Calculated properties

DFT-HSE06 gives sodium chromium fluoride (Na2CrF4) [P2_1/c] a calculated energy gap of 3.7 eV.
DFT-HSE06 gives Rb2Li3AlO4 [Ibam] a calculated energy gap of 5.7 eV.
DFT-HSE06 gives potassium neptunium plutonium sulfide (K4NpPu3S8) [R-3m] a calculated energy gap of 1.7 eV.
DFT-HSE06 gives ordered CaSn0.5Ge0.5Te2 [P2/m] a calculated energy gap of 1.6 eV.
DFT-r2SCAN predicts that ordered CaAuGa0.5Al1.5 [Cm] has a calculated energy gap of 0.0 eV.
DFT-HSE06 predicts that Sr5V3O12Cl [P63/m] has a calculated energy gap of 5.6 eV.
DFT-HSE06 predicts that intermetallic Fe2NiPd [P4/mmm] has a calculated energy gap of 0.0 eV.
DFT-r2SCAN gives Tl2Ni3PtSe6 [P-3m1] a calculated energy gap of 0.1 eV.